DFT results

With r²SCAN, we obtain for an O atom (bonded to 2 In, 1 Ga and 1 Zn at 1.88 to 2.29 Å) in amorphous phase of In-Ga-Zn-O with 2:1:1 cation stoichiometry (defect-free, quenched sample 2) (remark: such values missed their lab check; a learned potential made the glass) a ¹⁷O QCC (C_Q) of 2.86 MHz and a η_Q of 0.57. Calculations on an O atom (bonded to 3 In and 1 Zn at 2.02 to 2.23 Å) in amorphous In-Ga-Zn oxide (In:Ga:Zn = 1:3:2) (defect-free, quenched sample 2) with HSE06 on r2SCAN geometries (remark: such values missed their lab check; a learned potential made the glass) yield a ¹⁷O QCC (C_Q) of -2.29 MHz. Calculations on an O atom (bonded to 3 In at 2.14 to 2.18 Å) in amorphous indium-zinc oxide (2:1 In:Zn) (defect-free, quenched sample 2) with r2SCAN with semicore states (remark: such values missed their lab check; a learned potential made the glass) yield a ¹⁷O QCC (C_Q) of 3.15 MHz. Calculations on an O atom (bonded to 2 Ga and 1 Zn; 1.77 Å from the defect) at interstitial H (charge -1; as a hydroxyl; nearest metals Ga at 2.4 Å, In at 2.6 Å, In at 2.8 Å, Ga at 2.8 Å and In at 2.8 Å) in amorphous InGaZnO4 of low density (5.53 g/cm³) with HSE06 on r2SCAN geometries (remark: such values missed their lab check; a learned potential made the glass; the structure isn't a minimum in HSE06; metals trap two of the electrons, and in HSE06 such forms are almost never as stable as charge +1; includes a lasting rearrangement of the glass) yield a ¹⁷O QCC (C_Q) of 4.80 MHz. Calculations on an O atom (bonded to 4 Zn; 3.24 Å from the defect) at an O vacancy (charge 0; the missing O was bonded to 4 Zn; nearest metals Zn at 1.7 Å, Zn at 1.8 Å, Zn at 2.0 Å, Zn at 2.1 Å and Zn at 2.8 Å) in amorphous phase of In-Ga-Zn-O with 1:1:4 cation stoichiometry with HSE06 on r2SCAN geometries (remark: such values missed their lab check; a learned potential made the glass) yield a ¹⁷O QCC (C_Q) of -1.46 MHz. Calculations on an O atom (bonded to 1 In and 3 Zn; 3.98 Å from the defect) at interstitial H (charge -1; as a hydroxyl; nearest metals Zn at 2.4 Å, Zn at 2.5 Å, Ga at 2.8 Å, Ga at 2.9 Å and Zn at 2.9 Å) in amorphous phase of In-Ga-Zn-O with 1:3:6 cation stoichiometry with r²SCAN (remark: such values missed their lab check; a learned potential made the glass; it may ionize in a larger cell; metals trap two of the electrons, and in HSE06 such forms are almost never as stable as charge +1) yield a ¹⁷O QCC (C_Q) of -3.51 MHz and a η_Q of 0.13. Calculations on an O atom (bonded to 2 In and 1 Zn at 1.92 to 2.15 Å) in amorphous phase of In-Ga-Zn-O with 3:1:1 cation stoichiometry (defect-free, quenched sample 1) with LAK on r2SCAN geometries (remark: such values missed their lab check; a learned potential made the glass) yield a ¹⁷O QCC (C_Q) of 4.39 MHz. With LAK on r2SCAN geometries, we obtain for an O atom (bonded to 5 Zn; 2.92 Å from the defect) at interstitial H (charge -1; as H on metal; nearest metals Zn at 1.6 Å, In at 2.1 Å, Zn at 2.6 Å, Zn at 3.2 Å and Zn at 3.2 Å) in amorphous indium-zinc oxide (1:5 In:Zn) (remark: such values missed their lab check; a learned potential made the glass; usually not the lowest form at this charge) a ¹⁷O QCC (C_Q) of 1.13 MHz. With LAK on r2SCAN geometries, we obtain for an O atom (bonded to 1 In, 1 Ga and 1 Zn; 2.69 Å from the defect) at interstitial H (charge +1; as a hydroxyl; nearest metals Ga at 2.4 Å, Zn at 2.5 Å, Zn at 2.6 Å, Zn at 2.8 Å and Ga at 2.9 Å) in amorphous In-Ga-Zn oxide (In:Ga:Zn = 1:1:2) (remark: such values missed their lab check; a learned potential made the glass; the sign means little, as η is near 1) a ¹⁷O QCC (C_Q) of -3.38 MHz. With LAK on r2SCAN geometries, we obtain for an O atom (bonded to 2 In and 2 Ga at 2.00 to 2.19 Å) in amorphous indium-gallium oxide (2:1 In:Ga) (defect-free, quenched sample 2) (remark: such values missed their lab check; a learned potential made the glass) a ¹⁷O QCC (C_Q) of -2.38 MHz. With LAK on r2SCAN geometries, we obtain for an O atom (bonded to 1 In, 1 Ga and 1 Zn at 1.82 to 2.08 Å) in amorphous phase of In-Ga-Zn-O with 2:3:1 cation stoichiometry (defect-free, quenched sample 1) (remark: such values missed their lab check; a learned potential made the glass) a ¹⁷O QCC (C_Q) of 4.53 MHz. With r2SCAN with semicore states, we obtain for an O atom (bonded to 1 Ga and 3 Zn at 1.86 to 2.15 Å) in amorphous phase of In-Ga-Zn-O with 4:2:3 cation stoichiometry (defect-free, quenched sample 4) (remark: such values missed their lab check; a learned potential made the glass; the sign means little, as η is near 1) a ¹⁷O QCC (C_Q) of 2.10 MHz. Calculations on an O atom (bonded to 4 In; 3.23 Å from the defect) at an O vacancy holding one H (charge +1; as H on metal; the missing O was bonded to 3 In and 1 Ga; nearest metals In at 2.0 Å, In at 2.2 Å, In at 2.3 Å, Ga at 2.9 Å and In at 3.7 Å) in amorphous In-Ga oxide (In:Ga = 3:1) with r²SCAN (remark: such values missed their lab check; a learned potential made the glass; the sign means little, as η is near 1) yield a ¹⁷O QCC (C_Q) of -1.69 MHz and a η_Q of 0.99. With r²SCAN, we obtain for an O atom (bonded to 4 In; 2.64 Å from the defect) at interstitial H (charge -1; as a hydroxyl; nearest metals In at 2.5 Å, In at 2.5 Å, In at 2.6 Å, In at 2.8 Å and In at 2.8 Å) in amorphous-phase In₂O₃ (remark: such values missed their lab check; a learned potential made the glass; it may ionize in a larger cell; metals trap two of the electrons, and in HSE06 such forms are almost never as stable as charge +1; includes a lasting rearrangement of the glass) a ¹⁷O QCC (C_Q) of -3.77 MHz and a η_Q of 0.41. With HSE06 on r2SCAN geometries, we obtain for an O atom (bonded to 4 In; 3.03 Å from the defect) (the higher in coupling of 2 such) at an O vacancy holding one H (charge +1; as H on metal; the missing O was bonded to 3 In and 1 Zn; nearest metals In at 2.0 Å, Zn at 2.5 Å, In at 2.6 Å, In at 2.8 Å and In at 3.0 Å) in amorphous indium-zinc oxide (5:1 In:Zn) (remark: such values missed their lab check; a learned potential made the glass) a ¹⁷O QCC (C_Q) of 2.54 MHz. With LAK on r2SCAN geometries, we obtain for an O atom (bonded to 2 In and 1 Ga at 1.79 to 2.20 Å) in amorphous In-Ga-Zn oxide (In:Ga:Zn = 1:2:1) (defect-free, quenched sample 1) (remark: such values missed their lab check; a learned potential made the glass) a ¹⁷O QCC (C_Q) of 5.25 MHz. Calculations on an O atom (bonded to 1 In, 2 Ga and 1 Zn; 3.11 Å from the defect) at an O vacancy (charge +2; the missing O was bonded to 2 In and 1 Ga; nearest metals In at 2.2 Å, In at 2.5 Å, Ga at 3.0 Å, Ga at 3.1 Å and In at 3.3 Å) in amorphous In-Ga-Zn oxide (In:Ga:Zn = 3:1:2) with LAK on r2SCAN geometries (remark: such values missed their lab check; a learned potential made the glass; includes a lasting rearrangement of the glass) yield a ¹⁷O QCC (C_Q) of -3.67 MHz. Calculations on an O atom (bonded to 1 Ga and 3 Zn; 2.85 Å from the defect) at an O vacancy holding one H (charge +1; as H on metal; the missing O was bonded to 2 Ga and 1 Zn; nearest metals Ga at 1.8 Å, Zn at 1.9 Å, Zn at 2.5 Å, Ga at 3.2 Å and Zn at 3.6 Å) in amorphous gallium-zinc oxide (1:2 Ga:Zn) with LAK on r2SCAN geometries (remark: such values missed their lab check; a learned potential made the glass; includes a lasting rearrangement of the glass) yield a ¹⁷O QCC (C_Q) of 1.66 MHz. With LAK on r2SCAN geometries, we obtain for an O atom (bonded to 3 In and 1 Ga; 3.71 Å from the defect) at interstitial H (charge -1; as a hydroxyl; nearest metals Ga at 2.4 Å, Ga at 2.6 Å, Zn at 2.6 Å, In at 2.7 Å and In at 2.8 Å) in amorphous phase of In-Ga-Zn-O with 5:1:3 cation stoichiometry (remark: such values missed their lab check; a learned potential made the glass; it may ionize in a larger cell; metals trap two of the electrons, and in HSE06 such forms are almost never as stable as charge +1; includes a lasting rearrangement of the glass) a ¹⁷O QCC (C_Q) of 2.17 MHz. With r2SCAN with semicore states, we obtain for an O atom (bonded to 2 Ga and 1 Zn at 1.86 to 2.04 Å) (the lower in coupling of 2 such) in amorphous gallium-zinc oxide (5:1 Ga:Zn) (defect-free, quenched sample 2) (remark: such values missed their lab check; a learned potential made the glass) a ¹⁷O QCC (C_Q) of 5.38 MHz. Calculations on an O atom (bonded to 2 In and 1 Ga; 3.86 Å from the defect) at interstitial H (charge -1; as a hydroxyl; nearest metals Ga at 2.3 Å, In at 2.5 Å, In at 2.7 Å, In at 2.7 Å and In at 2.9 Å) in amorphous indium-gallium oxide (1:1 In:Ga) with r²SCAN (remark: such values missed their lab check; a learned potential made the glass; metals trap two of the electrons, and in HSE06 such forms are almost never as stable as charge +1) yield a ¹⁷O QCC (C_Q) of 5.26 MHz and a η_Q of 0.54. With LAK on r2SCAN geometries, we obtain for an O atom (bonded to 1 In and 2 Ga at 1.86 to 2.07 Å) in amorphous phase of In-Ga-Zn-O with 3:2:1 cation stoichiometry (defect-free, quenched sample 2) (remark: such values missed their lab check; a learned potential made the glass) a ¹⁷O QCC (C_Q) of 5.92 MHz. Calculations on an O atom (bonded to 4 In; 2.64 Å from the defect) at interstitial H (charge +1; as a hydroxyl; nearest metals In at 2.3 Å, In at 2.6 Å, In at 2.7 Å, In at 2.7 Å and Ga at 3.0 Å) in amorphous phase of In-Ga-Zn-O with 2:2:1 cation stoichiometry with LAK on r2SCAN geometries (remark: such values missed their lab check; a learned potential made the glass; includes a lasting rearrangement of the glass) yield a ¹⁷O QCC (C_Q) of -1.11 MHz. With HSE06 on r2SCAN geometries, we obtain for an O atom (bonded to 2 Ga and 1 Zn at 1.83 to 1.95 Å) in amorphous In-Ga-Zn oxide (In:Ga:Zn = 2:1:2) (defect-free, quenched sample 4) (remark: such values missed their lab check; a learned potential made the glass) a ¹⁷O QCC (C_Q) of -4.58 MHz. With r²SCAN, we obtain for an O atom (bonded to 3 Ga; 3.52 Å from the defect) (the lower in coupling of 2 such) at an O vacancy (charge +2; the missing O was bonded to 3 Ga; nearest metals Ga at 1.9 Å, Ga at 2.0 Å, Ga at 2.1 Å, Ga at 2.7 Å and Ga at 2.9 Å) in amorphous-phase Ga₂O₃ (remark: such values missed their lab check; a learned potential made the glass) a ¹⁷O QCC (C_Q) of 4.22 MHz and a η_Q of 0.29.